First-principles data

| Crystal | System | Method | Remark | Ground-state partial charge on Xe from Bader analysis [e] |
|---|---|---|---|---|
| fluorinated wurtzite ZnO(10-10) slab, 11.9 F per nm² | Xe atom (in FXe; bonded to F, and to O of the surface) of reacted XeF2 (split into FXe (on O) and F (on Zn)), coverage 0.75 per nm² | r²SCAN on r²SCAN+rVV10 geometries | the surface is metastable, as it has a lower form; other products may be lower | 1.11 |